Simulation summary

TiBiRu2O6 (R3) by GGA-PBE (remark: doubtful) -> DOS within ~0.4 eV of EF 0.420 states/eV per atom, spin polarisation of the electronic states near the Fermi level -46.41 %
Sc2Te3 (R-3m) by vdW-DF-cx (remark: doubtful: the gap is so narrow that the bands may be inverted) -> electron effective mass 0.36 m_e
NaLi2Rh3O6 (C2/m) by GGA-PBE -> Voigt–Reuss–Hill shear modulus 54.08 GPa, Young's modulus (Voigt–Reuss–Hill average) 140.9 GPa, frequency of the highest optical mode at Γ in the computed cell 544.2 cm^-1, NaRhO2–LiRhO2 mixing energy (R-3m endmembers as reference) 15.87 meV atom⁻¹, Poisson's ratio (Voigt–Reuss–Hill average) 0.302, longitudinal sound speed in the polycrystalline material 5.656 km/s
InTe (P6_3/mmc), neutral Te-site vacancy, 32-atom supercell, Te-rich conditions by PBE+D3 (remark: doubtful: it includes the strain energy of another functional's geometry) -> E_form 2.1 eV